DFT results

Pd4Zr3As4 [#6] by r2SCAN + spin-orbit coupling (remark: The undoped crystal's own electrons and holes change the coefficient by 10 μV/K or more up to 10²⁰ per cm³ at 300 K, up to 10²¹ at 600 K and up to 10²¹ at 900 K, and the second set's often at heavier doping and lower temperature too. Those values, of which some even have their sign reversed, hang on the overlap, and on giving electrons and holes the same relaxation time. r2SCAN can close a real gap. HSE06 gives these bands no gap) -> smallest principal value of intrinsic σ/τ at 300 K 14 ×10¹⁸ per Ω m s, smallest principal value of intrinsic σ/τ at 600 K 15 ×10¹⁸ per Ω m s, smallest principal value of intrinsic σ/τ at 900 K 17 ×10¹⁸ per Ω m s
SbAsS3 [Pnma] by HSE06 + spin-orbit coupling -> a-axis electrical conductivity per relaxation time σ/τ of the undoped material at 900 K 6e-05 ×10¹⁸ per Ω m s, intrinsic electrical conductivity in the b direction divided by the relaxation time at 900 K 0.00023 ×10¹⁸ per Ω m s, undoped electrical conductivity over relaxation time along the c axis at 900 K 5.2e-05 ×10¹⁸ per Ω m s